{"compound": "cubic boron arsenide", "space_group": "F-43m, cubic", "system": "V_{B} center, in its lowest form at each charge", "method": "HSE06", "remark": "the spin is unsure; not checked against measurements", "defect level E(0/-1) − Ev, hydrostatic strain with ΔV/V₀ = -1.5% [eV]": 0.718, "defect level E(0/-1) − Ev, hydrostatic strain with ΔV/V₀ = +1.5% [eV]": 0.754, "(0/-1) transition level above the valence band maximum under -2% biaxial (001) in-plane strain, for the lowest-energy orientation [eV]": 0.385, "(0/-1) transition level above the valence band maximum under +2% biaxial (001) in-plane strain, for the lowest-energy orientation [eV]": 0.499, "thermodynamic transition level (0/-1) relative to the valence band maximum, uniaxial stress along [110] giving -1% strain, energetically preferred orientation [eV]": 0.608, "thermodynamic transition level (0/-1) relative to the valence band maximum, uniaxial stress along [110] giving +1% strain, energetically preferred orientation [eV]": 0.660}